Simulation summary

a-HfO₂ on a-InGaZn₄O₇, Zn vacancy with added H (charge -1; 1.4 Å into the amorphous InGaZn4O7 from the interface; nearest its centre are H at 1.5 Å, O at 2.0 Å and O at 2.0 Å) in a stack; PBEsol on HSE06 geometries (remark: atoms' shifts narrowly missed their lab check; one small model of the interface; includes a wider rearrangement of the stack; the passivant doesn't stay bonded at the defect); initial-state contribution to the defect-induced Zn 2p binding-energy shift of an atom 3.8 Å from the defect's center -0.04 eV; initial-state contribution to the defect-induced O 1s binding-energy shift of an atom 4.1 Å from the defect's center 0.17 eV; initial-state contribution to the defect-induced Hf 4f binding-energy shift of an atom 4.2 Å from the defect's center 0.18 eV; initial-state contribution to the defect-induced O 1s binding-energy shift of an atom 4.3 Å from the defect's center 0.02 eV